Simulation summary

We ran r²SCAN+D3(BJ) on the neutral point defect V_S (site 4 of 4) in Mo2NbReS8 (space group Imm2, no. 44) (24-atom host supercell) and found that its mean outward shift of the defect site's first shell of neighbours is -0.024 Å and its largest shift of a host atom is 0.050 Å.

We ran r²SCAN on the neutral point defect V_O in CuOSc3 (space group Cmcm, no. 63) (30-atom host supercell) and found that its mean outward shift of the defect site's first shell of neighbours is 0.050 Å and its largest shift of a host atom is 0.069 Å.

When the neutral point defect V_S in SSe3W2 (space group Pmm2, no. 25) (24-atom host supercell) is calculated with r²SCAN+D3(BJ), the mean outward shift of the defect site's first shell of neighbours is -0.044 Å and the largest shift of a host atom is 0.070 Å.

We ran r²SCAN on the neutral point defect V_Ti in Fr4Se4Ti (space group I-42m, no. 121) (36-atom host supercell) and found that its mean outward shift of the defect site's first shell of neighbours is -0.143 Å and its largest shift of a host atom is 0.251 Å.